LAK on r2SCAN geometries gives a metal with a share of the trapped electrons at an O vacancy holding one H (charge -1; with two electrons trapped on metals) in amorphous InGaZnO4 (cooled at 3 K/ps) (remark: such values missed their lab check, which had only other elements; a learned potential made the glass; some sites may ionize in a larger cell; some sites include a lasting rearrangement of the glass; most sites are probably less stable than at charge +1) a size of the quadrupole coupling C_Q of ¹¹⁵In (mean over 16 sites where that is In) of 252 MHz, a size of the quadrupole coupling C_Q of ¹¹⁵In (lowest of 16 sites where that is In) of 118 MHz, a size of the quadrupole coupling C_Q of ¹¹⁵In (highest of 16 sites where that is In) of 419 MHz, a scatter (1σ) of the size of the quadrupole coupling C_Q of ¹¹⁵In (over 16 sites where that is In) of 100 MHz, a size of the quadrupole coupling C_Q of ¹¹⁵In (mean over the 4 sites where it's bonded to 3 O) of 346 MHz and a size of the quadrupole coupling C_Q of ¹¹⁵In (mean over the 4 sites where it's bonded to 4 O) of 212 MHz.